compound; symmetry; functional; remark; excess enthalpy over a mechanical mixture of I41/amd Zn2NF and I41/amd Zn2NH [meV per atom]
Zn8N4HF3; C222; MS1; doubtful: the cell and its end members may not have kept one structure; -6.075